Simulation summary

MACE-MPA-0 (machine-learned potential) run on triclinic Ni₈Pt₄CoMn (P-1, #2) finished: transverse speed of sound in a polycrystal = 2.548 km/s, elastic Debye temperature = 364.5 K
GGA-PBEsol run on Zr2RhCo (Cmcm) finished: transverse speed of sound in a polycrystal = 2.462 km/s, elastic Debye temperature = 322.4 K